According to HSE06 on r2SCAN+rVV10 geometries, In-doped layered hexagonal GaN (33.3% of cation sites, layers held flat) (+1% biaxial strain relative to the wurtzite phase's (0001) plane, one Ga₃₂In₁₆N₄₈ SQS cell) (remark: not checked against measurements) has an energy referenced to the wurtzite film of 476.0 meV per formula unit.
According to HSE06 on r2SCAN+rVV10 geometries, layered hexagonal (held flat) GaN with Y on 33.3% of the cation sites (clamped to the wurtzite phase's (0001) plane at 0% biaxial strain, one quasi-random Ga32Y16N48 cell) (remark: not checked against measurements) has an energy referenced to the wurtzite film of 326.8 meV per formula unit.
According to HSE06 on r2SCAN+rVV10 geometries, In-doped layered hexagonal AlN (8.33% of cation sites, layers held flat) (+2% biaxial strain relative to the wurtzite phase's (0001) plane, one Al₄₄In₄N₄₈ SQS cell) (remark: not checked against measurements) has an energy referenced to the wurtzite film of 324.1 meV per formula unit.
At the r2SCAN level, layered hexagonal (held flat) Al0.75Sc0.25N with La on 16.7% of the cation sites (clamped to the wurtzite phase's (0001) plane at -1% biaxial strain, one quasi-random Al28Sc12La8N48 cell) (remark: not checked against measurements) shows an energy referenced to the wurtzite film of 344.5 meV per formula unit.
According to LDA, Gd-doped layered hexagonal GaN (8.33% of cation sites, layers held flat) (-2% biaxial strain relative to the wurtzite phase's (0001) plane, one Ga₄₄Gd₄N₄₈ SQS cell) (remark: not checked against measurements) has an energy referenced to the wurtzite film of 593.1 meV per formula unit.
At the RPA@r2SCAN on r2SCAN+rVV10 geometries level, ZnO with the flat-layer hexagonal structure, held unbuckled (epitaxial constraint: wurtzite-phase (0001), biaxial strain -1%) (remark: not checked against measurements) shows an energy referenced to the wurtzite film of 342.1 meV per formula unit.
At the PBEsol level, Ga-doped layered hexagonal Al₀.₆₇Sc₀.₃₃N (8.33% of cation sites, layers held flat) (+2% biaxial strain relative to the wurtzite phase's (0001) plane, one Al₂₈Sc₁₆Ga₄N₄₈ SQS cell) (remark: not checked against measurements) shows an energy referenced to the wurtzite film of 96.4 meV per formula unit.
At the r2SCAN level, layered hexagonal (held flat) AlN with Gd on 33.3% of the cation sites (clamped to the wurtzite phase's (0001) plane at 0% biaxial strain, one quasi-random Al32Gd16N48 cell) (remark: not checked against measurements) shows an energy referenced to the wurtzite film of 370.1 meV per formula unit.
At the r2SCAN+rVV10 level, Ga-doped layered hexagonal Al₀.₇₅Sc₀.₂₅N (8.33% of cation sites, layers held flat) (0% biaxial strain relative to the wurtzite phase's (0001) plane, one Al₃₂Sc₁₂Ga₄N₄₈ SQS cell) (remark: not checked against measurements) shows an energy referenced to the wurtzite film of 307.5 meV per formula unit.
According to r2SCAN, Sc-doped layered hexagonal GaN (50% of cation sites, layers held flat) (+1% biaxial strain relative to the wurtzite phase's (0001) plane, one Ga₂₄Sc₂₄N₄₈ SQS cell) (remark: not checked against measurements) has an energy referenced to the wurtzite film of 142.0 meV per formula unit.
At the HSE06 on r2SCAN+rVV10 geometries level, layered hexagonal (held flat) AlN with In on 16.7% of the cation sites (clamped to the wurtzite phase's (0001) plane at 0% biaxial strain, one quasi-random Al40In8N48 cell) (remark: not checked against measurements) shows an energy referenced to the wurtzite film of 503.7 meV per formula unit.
According to r2SCAN, Sc-doped layered hexagonal AlN (41.7% of cation sites, layers held flat) (-3% biaxial strain relative to the wurtzite phase's (0001) plane, one Al₂₈Sc₂₀N₄₈ SQS cell) (remark: not checked against measurements) has an energy referenced to the wurtzite film of 417.1 meV per formula unit.
At the HSE06 on r2SCAN+rVV10 geometries level, Sc-doped layered hexagonal GaN (41.7% of cation sites, layers held flat) (-3% biaxial strain relative to the wurtzite phase's (0001) plane, one Ga₂₈Sc₂₀N₄₈ SQS cell) (remark: not checked against measurements) shows an energy referenced to the wurtzite film of 465.9 meV per formula unit.
According to HSE06 on r2SCAN+rVV10 geometries, La-doped layered hexagonal Al₀.₆₇Sc₀.₃₃N (8.33% of cation sites, layers held flat) (+2% biaxial strain relative to the wurtzite phase's (0001) plane, one Al₂₈Sc₁₆La₄N₄₈ SQS cell) (remark: not checked against measurements) has an energy referenced to the wurtzite film of 191.4 meV per formula unit.
At the PBEsol level, La-doped layered hexagonal GaN (8.33% of cation sites, layers held flat) (+1% biaxial strain relative to the wurtzite phase's (0001) plane, one Ga₄₄La₄N₄₈ SQS cell) (remark: not checked against measurements) shows an energy referenced to the wurtzite film of 444.1 meV per formula unit.
According to LDA, layered hexagonal (held flat) Al0.67Sc0.33N with Y on 8.33% of the cation sites (clamped to the wurtzite phase's (0001) plane at -1% biaxial strain, one quasi-random Al28Sc16Y4N48 cell) (remark: not checked against measurements) has an energy referenced to the wurtzite film of 230.9 meV per formula unit.
According to RPA@r2SCAN on r2SCAN+rVV10 geometries, GaN with the flat-layer hexagonal structure, held unbuckled (epitaxial constraint: wurtzite-phase (0001), biaxial strain +1%) (remark: not checked against measurements) has an energy referenced to the wurtzite film of 544.1 meV per formula unit.
According to r2SCAN+rVV10, La-doped layered hexagonal GaN (16.7% of cation sites, layers held flat) (+3% biaxial strain relative to the wurtzite phase's (0001) plane, one Ga₄₀La₈N₄₈ SQS cell) (remark: not checked against measurements) has an energy referenced to the wurtzite film of 361.8 meV per formula unit.
At the r2SCAN+rVV10 level, La-doped layered hexagonal Al₀.₇₅Sc₀.₂₅N (8.33% of cation sites, layers held flat) (+3% biaxial strain relative to the wurtzite phase's (0001) plane, one Al₃₂Sc₁₂La₄N₄₈ SQS cell) (remark: not checked against measurements) shows an energy referenced to the wurtzite film of 176.5 meV per formula unit.
According to HSE06 on r2SCAN+rVV10 geometries, AlN in the flat-layer P6_3/mmc-type hexagonal structure (planarity imposed), with Ca on 8.33% and Si on 8.33% of cation sites (-1% biaxial strain relative to the wurtzite phase's (0001) plane, one Al₄₀Ca₄Si₄N₄₈ SQS cell) (remark: not checked against measurements) has an energy referenced to the wurtzite film of 543.5 meV per formula unit.
At the HSE06 on r2SCAN+rVV10 geometries level, Lu-doped layered hexagonal GaN (8.33% of cation sites, layers held flat) (-3% biaxial strain relative to the wurtzite phase's (0001) plane, one Ga₄₄Lu₄N₄₈ SQS cell) (remark: not checked against measurements) shows an energy referenced to the wurtzite film of 606.9 meV per formula unit.
At the PBEsol level, Lu-doped layered hexagonal AlN (8.33% of cation sites, layers held flat) (+2% biaxial strain relative to the wurtzite phase's (0001) plane, one Al₄₄Lu₄N₄₈ SQS cell) (remark: not checked against measurements) shows an energy referenced to the wurtzite film of 224.1 meV per formula unit.
According to r2SCAN+rVV10, Sc-doped layered hexagonal AlN (25% of cation sites, layers held flat) (+2% biaxial strain relative to the wurtzite phase's (0001) plane, one Al₃₆Sc₁₂N₄₈ SQS cell) (remark: not checked against measurements) has an energy referenced to the wurtzite film of 155.4 meV per formula unit.
According to r2SCAN+rVV10, Sc-doped layered hexagonal GaN (25% of cation sites, layers held flat) (-2% biaxial strain relative to the wurtzite phase's (0001) plane, one Ga₃₆Sc₁₂N₄₈ SQS cell) (remark: not checked against measurements) has an energy referenced to the wurtzite film of 508.1 meV per formula unit.